Calculated properties

single Sn_Si defect 1.9 Å beneath the Si-terminated NbSi2(10-12) surface by rev-vdW-DF2 (remark: this method missed its lab check on pure metals) -> energy change on replacing one silicon atom with tin (source: solid α-tin, sink: solid silicon) 1.55 eV, energy of the impurity at this site relative to the same kind of site 4.1 Å deep (negative means more stable here) 0.10 eV
MoSi2, step along [1-11] on the (110) surface, C11b structure, unreconstructed, one layer high, from the vicinal (3 2 -1) surface with terraces 9.8 Å wide, third lowest-energy edge termination in PBEsol at midway chemical potentials, whose least coordinated atom is Mo with 5 neighbours, with 1 fewer Si atom per period than the crystal and its terraces would have, mean over the Mo atoms with 8 neighbours within 3.13 Å by DFT-PBEsol -> outward displacement from the bulk position normal to the vicinal surface -0.08 Å, average relative bond-length change Δd/d_bulk -0.8 %, centroid of the occupied d-projected DOS with respect to E_F -2.33 eV